Within DFT (LDA), a Sb substitutional on S (next to 2 Mo and 1 Re) in MoReS$_2$Te$_2$ [Imm2, orthorhombic] (6.25% Sb doping) is found to have an electronic DOS in a window of about ±0.4 eV centered on the Fermi energy of 0.426 states/eV per atom.
Within BLYP, the (010) surface of CaLa5 [C2/m] (7.5 Å film) is found to have a WF of 2.5 eV.